Simulation summary

According to HSE06 on r2SCAN geometries, a Zn atom (bonded to 4 O; 3.17 Å from the defect) at an O vacancy (charge +2; the missing O was bonded to 2 Ga and 1 Zn; nearest metals Ga at 1.9 Å, Ga at 2.0 Å, Zn at 2.7 Å, Zn at 2.8 Å and Zn at 3.2 Å) in amorphous InGaZnO4 generated with a cooling rate of 3 K/ps (remark: such values missed their lab check; a learned potential made the glass) has a ⁶⁷Zn C_Q of -18.9 MHz.
At the HSE06-D3(BJ)//r2SCAN+rVV10 level, bis(cyclopentadienyl)dimethylhafnium adsorbed on methylated a-SiO2 slab modeling SiOCH, bearing 2.8 Si-CH3 groups and 1.4 OH groups per nm² (1.45 nm² supercell) (remark: not checked against measurements; one patch of a glass that a learned potential made; the slab may have a lower form) shows a ΔE_ads for the molecularly adsorbed state (negative = stable) of -0.88 eV.